Q: What does r²SCAN give for SiO2 (P4_12_12, tetragonal) (α-cristobalite type, uniaxial-stress tension in the [100] direction, remaining stresses relaxed)?
A: The length of the most stretched Si–O bond at 42.5% tensile strain is 2.228 Å.